Computed values

Calculations on SiFI2 on Si-terminated CoSi2(111) with RPBE//rev-vdW-DF2 (remark: the same calculation in rev-vdW-DF2 missed its lab check) yield a formation energy (against HF(g), SiH4(g), HI(g) and H2(g)) of -2.62 eV.

Calculations on a substitutional chlorine impurity (Cl_O) in amorphous In-Ga-Zn-O of composition In:Ga:Zn = 2:2:1 (for EF at the conduction band minimum and ½Cl2 and ½O2 reservoirs, at the oxygen site formerly bound to gallium at 1.82 and 1.86 Å and zinc at 1.95 Å) with r2SCAN (remark: a learned potential made the glass; not checked against measurements; one site in one model; includes a lasting rearrangement of the glass) yield a formation energy (charge -1) of 3.22 eV.